1. MnWB4 (space group Immm, #71): PBEsol net magnetic moment 0.4 μB/atom
2. RuCd2 (space group I4/mcm, #140): GAM density of states within about 0.4 eV of the Fermi level 0.719 states/eV per atom
3. Al4SiC4 (space group P6_3mc, #186), under biaxial strain of +0.75% in the (0001) plane: r2SCAN energy relative to the unstrained cell 1.882 meV/atom, mean in-plane stress, positive in tension 3.534 GPa
4. SrMgC2O6 (space group R-3), +1% biaxial strain in the (0001) plane: r2SCAN+D3(BJ) lowest optical phonon at the zone centre (negative if imaginary) 83.67 cm⁻¹, mean electronic relative permittivity 2.623, long-wavelength refractive index (mean over directions) 1.620, birefringence (extraordinary less ordinary index) -0.172
5. B1 TiC, -0.75% axial strain in the [001] direction: HSE03 calculated band gap 0.0 eV
6. PbSe2 (space group I4/mcm, #140), under 0.5 GPa pressure: SOGGA volume 26 Å³/atom
7. WRuCoNi (space group Pmmm, #47): LDA calculated band gap 0.0 eV
8. HfZr2Ti3Nb3Ga3 (space group Cmm2): LAK (remark: doubtful: it includes the strain energy of another functional's geometry) formation energy -0.2 eV/atom
9. In2Al3As2Sb3 (space group R3m, #160): r2SCAN+D4 mean electron effective mass 0.06 m_e
10. SeOF2 (space group Pca21): r2SCAN0 calculated smallest direct gap 6.599 eV
11. Zr3NbSi4 (space group Pm, #6): r2SCAN mean distance from the Nb site to its 7 nearest neighbours 2.723 Å
12. A15 Nb3Au, under biaxial strain of +0.5% in the (110) plane: r2SCAN+SOC density of states within about 0.2 eV of the Fermi level 1.396 states/eV per atom, energy relative to the unstrained cell 0.747 meV/atom, mean in-plane stress, positive in tension 1.329 GPa
13. Mg2AsI (space group R3m): MACE-MPA-0 (machine-learned potential) volume 29 Å³/atom
14. B2 LuZn (space group Pm-3m): HSE06 density of states within about 0.2 eV of the Fermi level 0.536 states/eV per atom, mean Fermi velocity 6.485 10⁵ m/s
15. GaAl2N2As (space group Cm, #8): PET-MAD-S 1.6 (machine-learned potential) elastic Debye temperature 576.7 K
16. Hf2SiAsTe2 (space group P-4m2, #115): HSE06+D3(BJ) calculated band gap 0.0 eV
17. Ta5Cr (space group P4/mmm): HSE06 volume 17 Å³/atom
18. CdMg3O4 (space group R3m): HSE06 (remark: doubtful: it includes the strain energy of another functional's geometry) formation energy -2.2 eV/atom
19. Sc4Zn3Mg (space group R-3m, #166): r2SCAN resistivity from phonons at 300 K (in the basal plane) 34.41 μΩ cm, resistivity from phonons at 300 K (along c) 32.45 μΩ cm, electron-phonon coupling constant λ 0.290, electrons' mean free path at 300 K 5.137 nm
20. In2Al5As4P3 (space group R3m, #160), +1% biaxial (0001) strain at constant perpendicular cell length: HSE06 calculated band gap 1.7 eV
21. Pb3CdTe2S2 (space group Pmmm, #47): AM05 formation energy -0.3 eV/atom
22. D03 Fe3Ge: LDA calculated band gap 0.0 eV
23. Cs2MgPbTe4 (space group I-42m, #121): HSE06 calculated band gap 1.1 eV
24. TiPt6Si4 (space group P-6m2, #187): mBEEF calculated band gap 0.0 eV
25. VCl2 (space group C2/m, #12): HISS net magnetic moment 0.0 μB/atom
26. CsY2TlSe4 (space group P-6m2, #187), -1% axial strain in the [0001] direction: r2SCAN lowest optical phonon at the zone centre (negative if imaginary) 36.77 cm⁻¹, mean electronic relative permittivity 5.946, long-wavelength refractive index (mean over directions) 2.438, birefringence (extraordinary less ordinary index) -0.083
27. LuNbO4 (space group P4/nbm, #125): mBEEF volume 12 Å³/atom
28. Mg2Al2S2Se3 (space group P-3m1): PET-OMAD-S+D3(BJ) (machine-learned potential) lowest optical phonon at the zone centre (negative if imaginary) 37.08 cm⁻¹
29. Ga7AlN5As3 (space group P3m1), -4.5% biaxial strain in the (0001) plane: PBEsol lattice constant a 6.648 Å, lattice constant c 5.866 Å, density 5.990 g/cm³, mean distance to the nearest neighbour 2.016 Å, shortest distance from Al to its first shell of neighbours 1.991 Å, longest distance from Al to its first shell of neighbours 2.040 Å
30. Sr3CaAu4As4 (space group C2/m, #12): r2SCAN mean distance from Sr to its 12 nearest neighbours 3.339 Å, mean distance from Ca to its 12 nearest neighbours 3.286 Å
31. LaAgZnIn (space group F-43m, #216): vdW-DF3-opt2 density of states within about 0.2 eV of the Fermi level 0.406 states/eV per atom, mean Fermi velocity 7.880 10⁵ m/s
32. TiTaW2 (space group Pmmm, #47): PBEsol calculated band gap 0.0 eV